| compound | case | theory | remark | result |
|---|---|---|---|---|
| amorphous phase of InGaZnO4 (3 K/ps quench) | 24 Ga atoms, defect-free, quenched sample 4 | HSE06 on r2SCAN geometries | such values missed their lab check; a learned potential made the glass | mean size of the quadrupole coupling C_Q of ⁷¹Ga (over all) 16.8 MHz; mean size of the quadrupole coupling C_Q of ⁷¹Ga (over the 17 bonded to 4 O) 17.6 MHz; mean size of the quadrupole coupling C_Q of ⁷¹Ga (over the 7 bonded to 5 O) 14.9 MHz |
| Ga2O3 in the amorphous phase | defect-free | r²SCAN | such values missed their lab check; a learned potential made the glass | mean size of the quadrupole coupling C_Q of ⁷¹Ga (highest of 4 quenched samples) 17.3 MHz; scatter (1σ) of the mean size of the quadrupole coupling C_Q of ⁷¹Ga (over 4 quenched samples) 0.6 MHz |